Computed values

formula; system; method; remark; result
reaction H₂* + F* → HF* + H* on Mo(321) precovered with 10.8 F per nm²; supercell area of 1.11 nm²; r²SCAN+rVV10//rev-vdW-DF2; the same calculation in rev-vdW-DF2 missed its lab check on clean surfaces' barriers; "activation energy E_a (reference: reactants adsorbed separately) 0.94 eV; reverse activation energy relative to the separately adsorbed products 0.65 eV"
Langmuir–Hinshelwood step BH₃* + F* → BH₂* + HF* on the (111) surface of Rh precovered with 11.9 F per nm²; supercell area of 1.01 nm²; optB88-vdW//rev-vdW-DF2; "the same calculation in rev-vdW-DF2 missed its lab check on clean surfaces' barriers; only an estimate, as no saddle converged"; activation energy E_a (reference: reactants adsorbed separately) 0.46 eV
the reaction Ir(cod)(Cp)* + O* → Ir(cyclo[CH2CH2CHCHCH2CHCHCH])(Cp)* + OH* on Ir(100); cod: 1,5-cyclooctadiene; RPBE//rev-vdW-DF2; -; activation energy E_a (reference: reactants adsorbed separately) 1.38 eV